First-principles data

Calculations on monoclinic In8AlGaP6Sb4 [C2] with HSE06 hybrid DFT yield an energy of mixing from In4AlP3Sb2 and In4GaP3Sb2 in the Imm2 structure of 0.241 meV/atom.